Simulation summary

niobium atom replacing rhodium at the Σ3 [1-10](112) symmetric tilt grain boundary in RhAl of CsCl type, site of lowest segregation energy, one solute atom per 0.87 nm²; r2SCAN; distance between the niobium solute and its closest aluminum neighbor: 2.60 Å; distance between the niobium solute and its closest rhodium neighbor: 2.90 Å; Bader charge of the Nb solute: -0.08 e; Hirshfeld spin moment of the Nb solute: 0.00 Bohr magnetons; Voronoi volume of the Nb solute: 14.8 Å³